Computed values

With r2SCAN+D4, we obtain for a sheet of AlPS4 (C2/m) (1 layer) an electron effective mass m* of 0.47 mₑ. Calculations on In1 S2 Sb3 Te4 (P1) with HSE06+D3(BJ) yield an electron effective mass m* of 0.29 mₑ. Calculations on Al2 As5 Ga3 In1 P1 (R3) with PBEsol yield an electron effective mass m* of 0.06 mₑ. Calculations on H1 Nb1 S2 (R3m) with rev-vdW-DF2 yield an electron effective mass m* of 0.70 mₑ. With rev-vdW-DF2, we obtain for I6 In1 Lu1 (C2) an electron effective mass m* of 1.16 mₑ. Calculations on Cu2 Mg1 Se3 Si1 Te1 (Cm) with HSE06 yield an electron effective mass m* of 0.17 mₑ. With r2SCAN, we obtain for ordered Cs0.5Rb0.5BrF (Cmcm) an electron effective mass m* of 1.42 mₑ. Calculations on Cs3IrH6 (Fm-3m) with PBEsol yield an electron effective mass m* of 0.49 mₑ.